transition-state theory with Eckart tunneling on PBE0-D3(BJ)//ωB97X-D3(BJ) run on gas-phase formation of CrO2(SiCl3)Cl and SiCl4 from CrO2Cl2 and Si2Cl6 by silylation (remark: not checked against measurements) finished: common logarithm of the high-pressure limiting rate coefficient in cm³ molecule⁻¹ s⁻¹ at 100 °C = -45.5, common logarithm of the high-pressure limiting rate coefficient in cm³ molecule⁻¹ s⁻¹ at 200 °C = -39.2, common logarithm of the high-pressure limiting rate coefficient in cm³ molecule⁻¹ s⁻¹ at 300 °C = -35.0, common logarithm of the high-pressure limiting rate coefficient in cm³ molecule⁻¹ s⁻¹ at 400 °C = -32.1
transition-state theory with Eckart tunneling on PBE0-D3(BJ)//ωB97X-D3(BJ) run on gas-phase proton-transfer reaction TaBr5 + H2O2 → Ta(OOH)Br4 + HBr (remark: the same calculation in ωB97M-V missed its lab check on rates) finished: common logarithm of the high-pressure limiting rate coefficient in cm³ molecule⁻¹ s⁻¹ at 100 °C = -16.2, common logarithm of the high-pressure limiting rate coefficient in cm³ molecule⁻¹ s⁻¹ at 200 °C = -15.8, common logarithm of the high-pressure limiting rate coefficient in cm³ molecule⁻¹ s⁻¹ at 300 °C = -15.4, common logarithm of the high-pressure limiting rate coefficient in cm³ molecule⁻¹ s⁻¹ at 400 °C = -15.2
transition-state theory with Eckart tunneling on r2SCAN-D4//ωB97X-D3(BJ) run on oxidative addition RhCl(CO)2(g) + GeH4(g) → RhH(GeH3)Cl(CO)2(g) (remark: the same calculation in ωB97M-V missed its lab check on rates; in ωB97M-V at 300 °C it's limited by collisions, so only an upper bound; overstated, as the saddle lies below the reactants; may be far slower at low pressure) finished: common logarithm of the high-pressure limiting rate coefficient in cm³ molecule⁻¹ s⁻¹ at 100 °C = -9.5, common logarithm of the high-pressure limiting rate coefficient in cm³ molecule⁻¹ s⁻¹ at 200 °C = -9.5, common logarithm of the high-pressure limiting rate coefficient in cm³ molecule⁻¹ s⁻¹ at 300 °C = -9.4, common logarithm of the high-pressure limiting rate coefficient in cm³ molecule⁻¹ s⁻¹ at 400 °C = -9.4
transition-state theory with Eckart tunneling on PW6B95-D3(BJ)//ωB97X-D3(BJ) run on gas-phase addition Mo((CH3)3CN)2Cl2 + SiH4 → Mo((CH3)3CNH)((CH3)3CN)(SiH3)Cl2 (remark: not checked against measurements; may be far slower at low pressure) finished: common logarithm of the high-pressure limiting rate coefficient in cm³ molecule⁻¹ s⁻¹ at 100 °C = -30.4, common logarithm of the high-pressure limiting rate coefficient in cm³ molecule⁻¹ s⁻¹ at 200 °C = -27.0, common logarithm of the high-pressure limiting rate coefficient in cm³ molecule⁻¹ s⁻¹ at 300 °C = -24.6, common logarithm of the high-pressure limiting rate coefficient in cm³ molecule⁻¹ s⁻¹ at 400 °C = -23.0
transition-state theory with Eckart tunneling on r2SCAN-D4//ωB97X-D3(BJ) run on gas-phase proton-transfer reaction MoCl5 + CH3CH2OH → Mo(CH3CH2O)Cl4 + HCl (remark: the same calculation in ωB97M-V missed its lab check on rates) finished: common logarithm of the high-pressure limiting rate coefficient in cm³ molecule⁻¹ s⁻¹ at 100 °C = -13.2, common logarithm of the high-pressure limiting rate coefficient in cm³ molecule⁻¹ s⁻¹ at 200 °C = -13.6, common logarithm of the high-pressure limiting rate coefficient in cm³ molecule⁻¹ s⁻¹ at 300 °C = -13.8, common logarithm of the high-pressure limiting rate coefficient in cm³ molecule⁻¹ s⁻¹ at 400 °C = -14.0
transition-state theory with Eckart tunneling on PBE0-D3(BJ)//ωB97X-D3(BJ) run on exchange reaction WH(O)2Cl(g) + AlH3(g) → WH2(O)2(g) + AlH2Cl(g) (remark: not checked against measurements; in ωB97M-V at 300 °C it's limited by collisions, so only an upper bound; overstated, as the saddle lies below the reactants; the pair may be trapped as a complex) finished: common logarithm of the high-pressure limiting rate coefficient in cm³ molecule⁻¹ s⁻¹ at 100 °C = -9.4, common logarithm of the high-pressure limiting rate coefficient in cm³ molecule⁻¹ s⁻¹ at 200 °C = -9.3, common logarithm of the high-pressure limiting rate coefficient in cm³ molecule⁻¹ s⁻¹ at 300 °C = -9.3, common logarithm of the high-pressure limiting rate coefficient in cm³ molecule⁻¹ s⁻¹ at 400 °C = -9.3
transition-state theory with Eckart tunneling on PBE0-D3(BJ)//ωB97X-D3(BJ) run on the gas-phase oxidative addition Ru(CH2CHCHCH2)(CO)2 + H2O → RuH(CH2CHCHCH2)(OH)(CO)2 (remark: the same calculation in ωB97M-V missed its lab check on rates; part of the path wasn't followed, so the barrier may be higher; may be far slower at low pressure) finished: common logarithm of the high-pressure limiting rate coefficient in cm³ molecule⁻¹ s⁻¹ at 100 °C = -28.2, common logarithm of the high-pressure limiting rate coefficient in cm³ molecule⁻¹ s⁻¹ at 200 °C = -25.2, common logarithm of the high-pressure limiting rate coefficient in cm³ molecule⁻¹ s⁻¹ at 300 °C = -23.1, common logarithm of the high-pressure limiting rate coefficient in cm³ molecule⁻¹ s⁻¹ at 400 °C = -21.7
transition-state theory with Eckart tunneling on CCSD(T)//ωB97X-D3(BJ) run on exchange reaction IrCl3(g) + SiH2I2(g) → IrCl2I(g) + SiH2ClI(g) (remark: not checked against measurements; overstated, as the saddle lies below the reactants; strong spin-orbit coupling is left out; its basis overbinds saddles with such heavy atoms, so the barrier is probably too low) finished: common logarithm of the high-pressure limiting rate coefficient in cm³ molecule⁻¹ s⁻¹ at 100 °C = -10.1, common logarithm of the high-pressure limiting rate coefficient in cm³ molecule⁻¹ s⁻¹ at 200 °C = -11.1, common logarithm of the high-pressure limiting rate coefficient in cm³ molecule⁻¹ s⁻¹ at 300 °C = -11.8, common logarithm of the high-pressure limiting rate coefficient in cm³ molecule⁻¹ s⁻¹ at 400 °C = -12.4